Computed values

According to DFT-PBEsol, Ca1 N2 Zr1 (space group R-3m) ((0001) plane strained biaxially by +0.5%) has an atomic volume of 13.1 A^3/atom.
According to MACE-MPA-0 (machine-learned potential), H1 Mg1 Sb1 Sr1 (space group P3m1) has a B_0 of 28 GPa.
At the PBEsol+D3(BJ) level, Cd2 Hg2 S1 Se1 Te2 (space group Cmm2) (remark: doubtful: it includes the strain energy of another functional's geometry) shows a ΔH_mix relative to Cd4SSeTe2 (P-42m) and Hg4SSeTe2 (P-42m) of 3.037 meV/atom.
According to PBEsol+SOC, Ca1 Co2 Zr1 (space group P4/mmm) (same cell size and shape as CaZrIr2) has a magnetic moment of 0.15 μB/atom.